First-principles data

Pt2ZnGa2 (P-3m1), Ag substituting for Pt, 16.7% Ag
functional: MS-PBEl
density of states within about 0.4 eV of the Fermi level: 0.254 states/eV per atom

Cs₂SnCl₄Br₂ (#139), neutral chlorine interstitial, 36 atoms per supercell, pure elements as reference
functional: DFT (PBEsol)
formation energy: 1.24 eV

BaAl₄O₇ (#176)
functional: DFT (r2SCAN)
bulk modulus: 167 GPa

BaPdGe₃ (#107), (1 0 0) surface plane, thickness t = 4.5 Å
functional: optB88-vdW
remark: doubtful: it includes the strain energy of another functional's geometry
surface energy: 0.77 J/m2

Nb₂MoSe₂Te₄ (#156)
functional: rev-vdW-DF2
density of states within about 0.4 eV of the Fermi level: 0.636 states/eV per atom

CsTeSe₃ (#14), (0 0 1) surface plane, thickness t = 19.6 Å
functional: DFT (PBEsol)
ionization energy: 3.62 eV

Rb₂VSe₅ (#5), (0 0 1) surface plane, thickness t = 14.8 Å
functional: GAM
remark: not the ground state; doubtful: it includes the strain energy of another functional's geometry
surface energy: 0.11 J/m2

minium (Pb₃O₄), substitutional arsenic on the lead site (6-fold site), 1 of 12 replaced
functional: SevenNet-0 (machine-learned potential)
substitution energy: -1.22 eV